Simulation summary

We ran DFT (r2SCAN) on Ir4ZnB3 (space group Pmmm, no. 47) and found that its DOS at EF with SOC is 0.29 per eV per atom and its cohesive energy including spin-orbit coupling is 5.98 eV per atom.